With r²SCAN, we obtain for zinc-blende GaP [F-43m] a calculated VBM–CBM gap of 1.86 eV. When GaP (F-43m) is measured, the band gap is 2.26 eV (approximate).

With r²SCAN, we obtain for MnIn8V7O32 [Fmm2, No. 42] (remark: the magnetic order is undecided) a maximum local magnetic moment of 1.40 Bohr magnetons, a saturation magnetic polarisation Js of 0.04 T and an energy advantage of parallel spin alignment over the best alternative arrangement of 0.0 meV per magnetic atom.